Calculated properties

1. CHfMoN in P3m1: DFT-PBE elastic constant C$_{13}$ 108.6 GPa, elastic constant C$_{33}$ 729.1 GPa, elastic constant C$_{44}$ 135.6 GPa, isotropic Poisson ratio (VRH) 0.250, longitudinal sound speed in the polycrystalline material 6.722 km s⁻¹, transverse acoustic velocity v$_{T}$ in polycrystalline form 3.879 km s⁻¹
2. MoSeTe in P-6m2: rev-vdW-DF2 elastic constant C$_{13}$ 12.49 GPa, elastic constant C$_{33}$ 49.58 GPa, elastic constant C$_{44}$ 18.74 GPa, isotropic Poisson ratio (VRH) 0.204
3. C$_{2}$SiTi in P3m1: DFT-PBE elastic constant C$_{13}$ 103.6 GPa, elastic constant C$_{33}$ 326.6 GPa, elastic constant C$_{44}$ 45.67 GPa, isotropic Poisson ratio (VRH) 0.311, longitudinal sound speed in the polycrystalline material 8.973 km s⁻¹, transverse acoustic velocity v$_{T}$ in polycrystalline form 4.702 km s⁻¹
4. ordered Ga$_{0.8}$Al$_{0.2}$P in R3m: DFT-PBEsol elastic constant C$_{13}$ 41.52 GPa, elastic constant C$_{33}$ 173.3 GPa, elastic constant C$_{44}$ 45.77 GPa, isotropic Poisson ratio (VRH) 0.249, empirically estimated Vickers hardness 7.805 GPa, longitudinal sound speed in the polycrystalline material 6.380 km s⁻¹
5. C$_{2}$CrMo in P-3m1: DFT-PBEsol elastic constant C$_{13}$ 224.4 GPa, elastic constant C$_{33}$ 805.4 GPa, elastic constant C$_{44}$ 313.1 GPa, isotropic Poisson ratio (VRH) 0.224, longitudinal sound speed in the polycrystalline material 9.409 km s⁻¹, transverse acoustic velocity v$_{T}$ in polycrystalline form 5.614 km s⁻¹
6. B$_{2}$NP in P-4m2: DFT-PBE elastic constant C$_{13}$ 108.4 GPa, elastic constant C$_{33}$ 492.2 GPa, elastic constant C$_{44}$ 239.3 GPa, isotropic Poisson ratio (VRH) 0.139, empirically estimated Vickers hardness 31.77 GPa
7. Mo4S7Se in P3m1: GFN1-xTB (tight binding) (remark: doubtful: it relaxed to a cell whose proportions differ from the given one's by over 8%) elastic constant C$_{13}$ 11.15 GPa, elastic constant C$_{33}$ 78.98 GPa, elastic constant C$_{44}$ 6.72 GPa
8. HgZnS2 in P3m1: DFT-PBEsol elastic constant C$_{13}$ 47.96 GPa, elastic constant C$_{33}$ 127.9 GPa, elastic constant C$_{44}$ 19.94 GPa
9. ordered Mg$_{0.5}$Zn$_{0.5}$Se in R3m: DFT-PBE elastic constant C$_{13}$ 30.79 GPa, elastic constant C$_{33}$ 90.00 GPa, elastic constant C$_{44}$ 16.77 GPa
10. AlAuGa in P4mm: DFT-PBEsol elastic constant C$_{13}$ 79.24 GPa, elastic constant C$_{33}$ 193.7 GPa, elastic constant C$_{44}$ 24.54 GPa, isotropic Poisson ratio (VRH) 0.368, longitudinal sound speed in the polycrystalline material 3.812 km s⁻¹, transverse acoustic velocity v$_{T}$ in polycrystalline form 1.743 km s⁻¹
11. AlInS$_{3}$ in R3c: DFT-PBEsol elastic constant C$_{13}$ 52.86 GPa, elastic constant C$_{33}$ 138.4 GPa, elastic constant C$_{44}$ 34.56 GPa, isotropic Poisson ratio (VRH) 0.306, longitudinal sound speed in the polycrystalline material 5.878 km s⁻¹, transverse acoustic velocity v$_{T}$ in polycrystalline form 3.106 km s⁻¹
12. ordered In$_{0.2}$Ga$_{0.8}$As in I-4: DFT-PBEsol elastic constant C$_{13}$ 48.47 GPa, elastic constant C$_{33}$ 102.7 GPa, elastic constant C$_{44}$ 49.99 GPa, isotropic Poisson ratio (VRH) 0.255, empirically estimated Vickers hardness 5.881 GPa
13. ordered In$_{0.5}$Ga$_{0.5}$S in R3m: vdW-DF elastic constant C$_{13}$ 7.99 GPa, elastic constant C$_{33}$ 23.16 GPa, elastic constant C$_{44}$ 5.52 GPa, isotropic Poisson ratio (VRH) 0.262
14. ordered K$_{0.5}$Na$_{0.5}$I in R-3m: DFT-PBEsol elastic constant C$_{13}$ 11.43 GPa, elastic constant C$_{33}$ 22.62 GPa, elastic constant C$_{44}$ 10.84 GPa, isotropic Poisson ratio (VRH) 0.284, longitudinal sound speed in the polycrystalline material 2.646 km s⁻¹, transverse acoustic velocity v$_{T}$ in polycrystalline form 1.453 km s⁻¹
15. CHfW in P3m1: DFT-PBEsol elastic constant C$_{13}$ 144.6 GPa, elastic constant C$_{33}$ 475.1 GPa, elastic constant C$_{44}$ 105.7 GPa, isotropic Poisson ratio (VRH) 0.300, longitudinal sound speed in the polycrystalline material 5.202 km s⁻¹, transverse acoustic velocity v$_{T}$ in polycrystalline form 2.781 km s⁻¹
16. NNbTa in P3m1: DFT-PBEsol elastic constant C$_{13}$ 202.8 GPa, elastic constant C$_{33}$ 448.1 GPa, elastic constant C$_{44}$ 120.0 GPa, isotropic Poisson ratio (VRH) 0.291, longitudinal sound speed in the polycrystalline material 6.088 km s⁻¹, transverse acoustic velocity v$_{T}$ in polycrystalline form 3.303 km s⁻¹